compound  symmetry  theory  remark  formation energy from the elements [eV per atom]
ScCu2AlO4  P-3m1  GGA-PBE  -  -2.14
LaAs3O8  Cm, No. 8  MACE-MPA-0 (machine-learned potential)  -  -1.71
MoPtSe4  P-6m2, No. 187  rev-vdW-DF2  doubtful: it includes the strain energy of another functional's geometry  -0.24
ordered Sc0.5Al0.5N  P-3m1, No. 164  GGA-PBEsol  -  -1.67